First-principles data

We ran transition-state theory on r2SCAN+rVV10 on the reaction Ru(dmpd)2 → C14H21Ru* + H* (by C-H scission; Ru(dmpd)2 = bis(2,4-dimethylpentadienyl)ruthenium) on bare (110) face of tungsten (1.13 nm² periodic slab, gas held at 10 Pa) (remark: this method missed its lab check on sticking probabilities; crowded by its periodic images) and found that its decadic logarithm of the reverse reaction rate constant, k in s⁻¹, at 250 °C is 2.2 and its log10 of the reactive sticking probability at 250 °C is 0.0.
We ran transition-state theory on r2SCAN+rVV10 on the reaction RuCpEt(CO)2 → C9H9O2Ru* + H* (by C-H scission; RuCpEt(CO)2 = dicarbonyl(cyclopentadienyl)(ethyl)ruthenium) at a full inhibitor layer of acetic acid (bound by AcOH → C2H3O2* + ½ H2; 7.6 per nm²), less one molecule per cell, on bare (0001) face of ruthenium (1.57 nm² periodic slab, gas held at 10 Pa) (remark: not checked against measurements; a product has no bond to the surface, and might desorb; other bonds change too; with estimated vibrations) and found that its decadic logarithm of the reverse reaction rate constant, k in s⁻¹, at 250 °C is 10.5.
When the reaction [C4H7O]* + MoCl5 → Cl* + [C4H7O]MoCl4* at a full inhibitor layer of butanal (bound by butanal → C4H7O* + ½ H2; 5.6 per nm²) on bare TiN(100) surface (1.78 nm² periodic slab, gas held at 10 Pa) is calculated with transition-state theory on optB88-vdW//r2SCAN+rVV10 (remark: not checked against measurements; each molecule is taken to wait as the bound ion; from a constrained structure, not a true saddle; other bonds change too; the top may be a constrained point on the way into the layer; with estimated vibrations), the decadic logarithm of the reverse reaction rate constant, k in s⁻¹, at 400 °C is -5.2.
When the reaction O-H* + Hf(NMe2)4 → O-Hf(NMe2)3* + HNMe2 (Hf(NMe2)4 = tetrakis(dimethylamido)hafnium) at a full inhibitor layer of trichloro(propyl)silane (bound by Si(nPr)Cl3 + H* → SiC3H7Cl2* + HCl; 2.5 per nm²) on amorphous HfO2 with 6.7 OH/nm² (1.19 nm² periodic slab, gas held at 10 Pa) is calculated with transition-state theory on HSE06-D3(BJ)//r2SCAN+rVV10 (remark: not checked against measurements; a higher saddle may lie on the way; a surface atom is drawn up, over an unknown barrier; an unconfirmed saddle; one patch of a glass that a learned potential made; other bonds change too; with estimated vibrations), the decadic logarithm of the reverse reaction rate constant, k in s⁻¹, at 250 °C is -0.6.